Calculated properties

3C-silicon carbide (space group F-43m), point defect P_i, q = +5, without phonon-carrier scattering by PBEsol (partly with r2SCAN force constants) + T-matrix and Boltzmann transport (remark: the same calculation in r2SCAN missed its lab check on dopants that give free carriers; the defect's scattering is probably a little low; may not be converged in the phonon mesh; rough, as it's largely extrapolated to long waves) → κ_L at 300 K with 1 × 10²¹ defects/cm³ 57.3 W m-1 K-1